HSE06 hybrid DFT gives the (100) surface of TiNbO4 (space group Pmma) (7.8 Å film) a VBM depth below vacuum of 4.36 eV.
optB88-vdW gives a (11-20)-oriented CsCaSbBr6 surface (space group P312, no. 149) (11.0 Å thick film) a VBM depth below vacuum of 6.60 eV.
PBEsol+D3 predicts that the (001) surface of Al2GeO5 (space group Cmcm) (14.2 Å film) has a VBM depth below vacuum of 8.01 eV.
r2SCAN meta-GGA gives the (11-20) surface plane of strontium arsenide SrAs (space group P-6m2, no. 187) (9.6 Å thick film) a VBM depth below vacuum of 2.35 eV.
HISS predicts that a (1 0 0)-oriented BaH2TeO2F4 surface (space group Pmn21, no. 31) (16.4 Å thick film) has a VBM depth below vacuum of 8.40 eV.
DFT (PBEsol) gives a (0 1 0)-oriented Ag2CdSiSSe3 surface (space group Cm, no. 8) (4.1 Å thick film) a VBM depth below vacuum of 5.50 eV.
r²SCAN+rVV10 predicts that a sheet of CaMnCl4 (space group P2/m) (2 layers) has a VBM depth below vacuum of 7.00 eV.
optPBE-vdW predicts that the (10-10) surface plane of zinc bismuth oxide ZnBi2O6 (space group P-31m, no. 162) (9.5 Å thick film) has a VBM depth below vacuum of 7.04 eV.